Computed values

Compound  Case  Method  Remark  Net s spin on the atom (in its PAW sphere) [electrons]  Net p spin on the atom (in its PAW sphere) [electrons]  Net d spin on the atom (in its PAW sphere) [electrons]
InGaZnO4 in the amorphous phase  Zn atom (neighbours O at 1.92, 1.97 and 1.98 Å; H at 1.65 and 1.75 Å; nearest metal Zn at 2.95 Å; 1.65 Å from the defect) at an O vacancy holding two H (charge +1; as two H on metals; the missing O was bonded to 3 In and 1 Zn; nearest metals Zn at 1.7 Å, In at 2.3 Å, In at 2.3 Å, In at 2.5 Å and Zn at 3.0 Å)  r2SCAN meta-GGA  a learned potential made the glass; the structure isn't a minimum in HSE06; this form is never the stable one in HSE06  -0.014  -0.003  0.087
amorphous indium gallium zinc oxide with an atomic ratio of In:Ga:Zn = 1:3:2  Ga atom (neighbours O at 1.81, 1.88 and 1.90 Å; nearest metal Zn at 2.92 Å; 1.73 Å from the defect) with the most spin in its sphere at an O vacancy (charge +1; the missing O was bonded to 2 Ga and 1 Zn; nearest metals Ga at 1.7 Å, Ga at 1.8 Å, Zn at 2.0 Å, Ga at 2.7 Å and Zn at 3.4 Å)  HSE06 on r2SCAN geometries  a learned potential made the glass; this form is never the stable one in HSE06  0.089  0.108  0.011